crystal; case; functional; remark; result
elementary step SiClI* → SiI* + Cl* at the Co/Si-terminated (110) surface of CoSi₂; -; harmonic transition-state theory on rev-vdW-DF2; "this method missed its lab check on barriers; the barrier may be too low, as DFT didn't follow the whole path"; "log10(kf/s⁻¹) at 200 °C 8.5; log10(kf/s⁻¹) at 300 °C 9.2; log10(kf/s⁻¹) at 400 °C 9.7; 300 °C reverse rate constant per site at unit coverages, log10(k/s⁻¹) 6.9"
reaction HMe-amd* → Me-amd* + H* on Ni/Si-terminated NiSi(010) (axes b < a < c); HMe-amd: N,N'-dimethylacetamidine, Me-amd: N,N'-dimethylacetamidinate; harmonic transition-state theory on r²SCAN+rVV10//rev-vdW-DF2; the same calculation in rev-vdW-DF2 missed its lab check on barriers; "log10(kf/s⁻¹) at 200 °C 5.0; log10(kf/s⁻¹) at 300 °C 6.5; log10(kf/s⁻¹) at 400 °C 7.6; 300 °C reverse rate constant per site at unit coverages, log10(k/s⁻¹) -0.3; log10 of the reactive sticking coefficient at 300 °C 0.0"
CH₃CCHCCH₃(ads) → CH₃CCHCCH₂(ads) + H(ads) on Al/Cu-terminated θ-CuAl₂(101); -; harmonic transition-state theory on r²SCAN+rVV10//rev-vdW-DF2; "the same calculation in rev-vdW-DF2 missed its lab check on barriers; the surface itself rearranges"; "log10(kf/s⁻¹) at 200 °C 5.1; log10(kf/s⁻¹) at 300 °C 6.5; log10(kf/s⁻¹) at 400 °C 7.5"
decomposition step of surface-bound cyclic C(O)CCH₂CHCHCCHCH to cyclic C(O)CCHCHCHCCHCH plus adsorbed H on Rh(100); -; harmonic transition-state theory on RPBE//rev-vdW-DF2; -; "log10(kf/s⁻¹) at 200 °C 5.6; log10(kf/s⁻¹) at 300 °C 6.9; log10(kf/s⁻¹) at 400 °C 7.9; 300 °C reverse rate constant per site at unit coverages, log10(k/s⁻¹) 5.5"
the reaction cyclo[C(CH2CH3)(O)CHCHCHCH]* → (EtCp)* + O* on Ir(100); -; harmonic transition-state theory on r²SCAN+rVV10//rev-vdW-DF2; the same calculation in rev-vdW-DF2 missed its lab check on barriers; "log10(kf/s⁻¹) at 200 °C 6.0; log10(kf/s⁻¹) at 300 °C 7.3; log10(kf/s⁻¹) at 400 °C 8.2; 300 °C reverse rate constant per site at unit coverages, log10(k/s⁻¹) -0.3"
reaction Ru(hfac)2(CO)2* → Ru(CF3C(O)CC(CF3)O)(hfac)(CO)2* + H* on Ru(0001) precovered with 3.8 CO per nm²; 1.59 nm² cell, hfac: hexafluoroacetylacetonate; harmonic transition-state theory on rev-vdW-DF2; "this method missed its lab check on clean surfaces' barriers; the barrier may be too high, as the path starts above the reactants' lowest state; may be too fast, as any rise to the separated fragments isn't counted"; "log10(kf/s⁻¹) at 200 °C 2.4; log10(kf/s⁻¹) at 300 °C 4.1; log10(kf/s⁻¹) at 400 °C 5.4"
loss of one O atom from adsorbed MoO₂I₂ to the Mo(110) surface, leaving MoOI₂* and O*, at a CH₃ precoverage of 7.1 per nm²; 1.12 nm² of surface per periodic cell; harmonic transition-state theory on optB88-vdW//rev-vdW-DF2; "the same calculation in rev-vdW-DF2 missed its lab check on clean surfaces' barriers; the saddle has no imaginary mode on a rigid slab; may be too fast, as any rise to the separated fragments isn't counted"; "log10(kf/s⁻¹) at 200 °C 7.0; log10(kf/s⁻¹) at 300 °C 8.0; log10(kf/s⁻¹) at 400 °C 8.7; log10 γ (reaction probability per gas-phase collision with the surface, no blocking by the layer, 300 °C) 0.0"
reaction Ta((CH3)3CN)(N(CH3)2)2(NH)* → Ta((CH3)3CN)(N(CH3)2)(NH)* + N(CH3)2* on N-terminated ε-TaN(10-11); -; harmonic transition-state theory on rev-vdW-DF2; this method missed its lab check on barriers; "log10(kf/s⁻¹) at 200 °C 7.5; log10(kf/s⁻¹) at 300 °C 8.2; log10(kf/s⁻¹) at 400 °C 8.8; 300 °C reverse rate constant per site at unit coverages, log10(k/s⁻¹) -4.3"
elementary step RuCl₄(ads) → RuCl₃(ads) + Cl(ads) on CsCl-structured RuSi(110) terminated by both Ru and Si, at CH₃ precoverage of 7.2 nm⁻²; 0.97 nm² of surface per periodic cell; harmonic transition-state theory on rev-vdW-DF2; "this method missed its lab check on clean surfaces' barriers; the surface itself rearranges; the layer rearranges into a higher form than its reference, and a lower one may exist; the saddle has no imaginary mode on a rigid slab; may be too fast, as any rise to the separated fragments isn't counted"; "log10(kf/s⁻¹) at 200 °C 4.2; log10(kf/s⁻¹) at 300 °C 5.6; log10(kf/s⁻¹) at 400 °C 6.6"
reaction vtms* → Si(CH3)3* + CH2CH* on Al/Cu-terminated η2-CuAl(001) (axes b < c < a); vtms: vinyltrimethylsilane, SiC5H12; harmonic transition-state theory on r²SCAN+rVV10//rev-vdW-DF2; the same calculation in rev-vdW-DF2 missed its lab check on barriers; "log10(kf/s⁻¹) at 200 °C -5.8; log10(kf/s⁻¹) at 300 °C -2.5; log10(kf/s⁻¹) at 400 °C -0.2; 300 °C reverse rate constant per site at unit coverages, log10(k/s⁻¹) 4.9; log10 of the reactive sticking coefficient at 300 °C -6.2"
the reaction Al(dmap)(CH3)* → Al(dmap)* + CH3* on Al/Ni-terminated NiAl(110) precovered with 3.2 Al(CH3) per nm²; 0.94 nm² cell, dmap: 1-dimethylamino-2-propoxide; harmonic transition-state theory on optB88-vdW//rev-vdW-DF2; the same calculation in rev-vdW-DF2 missed its lab check on clean surfaces' barriers; "log10(kf/s⁻¹) at 200 °C 1.3; log10(kf/s⁻¹) at 300 °C 3.4; log10(kf/s⁻¹) at 400 °C 4.8; 300 °C reverse rate constant per site at unit coverages, log10(k/s⁻¹) 9.3"
the reaction Zr(C2H5)Cl3* → ZrCl3* + C2H5* on Al-terminated D023-ZrAl3(110); -; harmonic transition-state theory on RPBE//rev-vdW-DF2; -; "log10(kf/s⁻¹) at 200 °C 9.7; log10(kf/s⁻¹) at 300 °C 10.5; log10(kf/s⁻¹) at 400 °C 11.1; 300 °C reverse rate constant per site at unit coverages, log10(k/s⁻¹) 10.4"
the reaction Al(C2H5)2(EtCp)* → Al(C2H5)2* + (EtCp)* on Al/Co-terminated CoAl(110); -; harmonic transition-state theory on r²SCAN+rVV10//rev-vdW-DF2; "the same calculation in rev-vdW-DF2 missed its lab check on barriers; an adsorbate's ring lies on the surface, and has nearly left its metal; the energy of spin polarization is rev-vdW-DF2's; the slab's lower magnetic state isn't used"; "log10(kf/s⁻¹) at 200 °C 7.3; log10(kf/s⁻¹) at 300 °C 8.6; log10(kf/s⁻¹) at 400 °C 9.5"
surface reaction CpH(ads) → Cp(ads) + H(ads) on RuAl(110) with Al/Ru termination; -; harmonic transition-state theory on rev-vdW-DF2; this method missed its lab check on barriers; "log10(kf/s⁻¹) at 200 °C 8.9; log10(kf/s⁻¹) at 300 °C 9.6; log10(kf/s⁻¹) at 400 °C 10.1; 300 °C reverse rate constant per site at unit coverages, log10(k/s⁻¹) 5.3; log10 of the reactive sticking coefficient at 300 °C 0.0"
SiHCl₃(ads) → SiHCl₂(ads) + Cl(ads) on Si-terminated tetragonal MoSi₂(112), CO-precovered at 8.1 nm⁻²; 1.24 nm² of surface per periodic cell; harmonic transition-state theory on optB88-vdW//rev-vdW-DF2; "the same calculation in rev-vdW-DF2 missed its lab check on clean surfaces' barriers; the surface itself rearranges; the layer rearranges into a lower form than its reference; an adsorbed state may be short-lived; the layer has a lower arrangement that the search missed; the barrier may be too high, as the path starts above the reactants' lowest state; counts from the reactant's rearranged layer; the top may be too high, as its layer is in a higher form than the reactant's; may include a further rebuilding of the surface; a lower path, on which other bonds change too, may exist; may be too fast, as any rise to the separated fragments isn't counted"; "log10(kf/s⁻¹) at 200 °C -4.1; log10(kf/s⁻¹) at 300 °C -1.3; log10(kf/s⁻¹) at 400 °C 0.6"
reaction Mo((CH3)3CN)2(N(CH3)2)2* + H* → Mo((CH3)3CN)2(N(CH3)2)* + HN(CH3)2* on Si-terminated Mo5Si3(110); -; harmonic transition-state theory on rev-vdW-DF2; "this method missed its lab check on barriers; the saddle is only one stage's, and another may be higher; DFT didn't follow the whole path"; "log10 of the forward rate constant in site⁻¹ s⁻¹ at 200 °C and unit coverages -2.1; log10 of the forward rate constant in site⁻¹ s⁻¹ at 300 °C and unit coverages 0.6; log10 of the forward rate constant in site⁻¹ s⁻¹ at 400 °C and unit coverages 2.5; 300 °C reverse rate constant per site at unit coverages, log10(k/s⁻¹) -3.3"
SiH₃Cl* ⟶ SiH₃* + Cl* on a 17.7 nm⁻² Pt-precovered, Si-terminated PtSi(011) surface (b < a < c); 1.58 nm² of surface per periodic cell; harmonic transition-state theory on RPBE//rev-vdW-DF2; "an adsorbed state may be short-lived; it may split as it lands; the path may rise further; only an estimate, as no saddle converged; further bonds break past the saddle; the reactant is unbound in this method, so this means little"; "log10(kf/s⁻¹) at 200 °C 11.3; log10(kf/s⁻¹) at 300 °C 11.5; log10(kf/s⁻¹) at 400 °C 11.5"